First-principles data

crystal & symmetry & theory & remark & calculated band gap [eV] \\
\hline
CsRb2NaRu2O8 & P-3m1 & HSE & - & 2.62 \\
PdSiS3 & Pbam & HSE06 with spin-orbit coupling & - & 2.38 \\
S5 W2 & P1, no. 1 & r²SCAN+rVV10 & - & 1.27 \\
Al1 B1 Hf1 O5 & P4/nmm, no. 129 & r²SCAN & - & 5.48 \\
C1 O3 Sr1 & P6$_{3}$/mmc, no. 194 & r²SCAN & - & 3.78 \\
Al7Te10 & R32 & HSE & - & 2.12 \\
Cd1 K2 O3 & Cc, no. 9 & r²SCAN+rVV10 & - & 1.75 \\
Fe5 Si1 W1 & Amm2, no. 38 & r²SCAN & - & 0.00 \\
RbPbBi & Pnma & HSE & - & 1.10 \\
Sc6MnNi & Pnma & r²SCAN & - & 0.00 \\
Br3 Cl6 Cs3 Er2 & P$\bar{3}$m1, no. 164 & r²SCAN+rVV10 & 4f levels left out & 4.98 \\
Be4 Fe8 Re3 Sc1 & Pm$\bar{3}$m, no. 221 & r²SCAN & - & 0.00 \\
Si5 Sr3 Tm2 & Cmcm, no. 63 & r²SCAN & 4f levels left out & 0.00 \\
F5 Ga1 Hg1 & C2/c, no. 15 & r²SCAN+rVV10 & - & 2.96 \\
Fe1 Hf1 N1 S2 & P3m1, no. 156 & r²SCAN+rVV10 & - & 0.00 \\
C1 Mg1 N2 & Pnma, no. 62 & DD-RSH-CAM & - & 7.30 \\